Simulation summary

Cr₂Te₄O₁₁(001) surface (space group P2₁/c, No. 14), O termination above O and Te
functional: r2SCAN+U
computed gap at face: 1.80 eV

GaAg₂BO₄ (space group I4̄, No. 82), Mg on the Ga site (Mg(Ga))
functional: r2SCAN with HSE06 band edges
remark: further charges may be stable
transition level above valence band (0/-1): 1.31 eV
transition level below conduction band (0/-1): 0.77 eV

Si2N2O (space group Cmc21), P on Si's site next to interstitial H
functional: DFT-HSE06
binding energy (positive if they attract) (Fermi level at mid-gap): 0.42 eV
binding energy (positive if they attract) (between neutral defects): 3.63 eV

sodium cadmium uranium nitride (Na₄CdU₃N₈) (space group R3̄m, No. 166), Ni on the U site (Ni(U))
functional: DFT-HSE06
transition level above valence band (+3/+1): 0.16 eV
transition level below conduction band (+3/+1): 2.11 eV